Simulation summary

Calculations on rhombohedral PdNi$_{4}$ (space group #166) (spin-polarized, FM) with DFT-PBEsol yield a lattice constant a of 2.547 Å, a lattice constant c of 30.47 Å, a density of 9.933 g/cm³ and a mean distance to the nearest neighbour of 2.454 Å.